Simulation summary

NiAs-type MnSe in #194, +0.5% strain applied along the [1-100] axis
functional: DFT (PBEsol)
magnetic moment: 0.00 μB/atom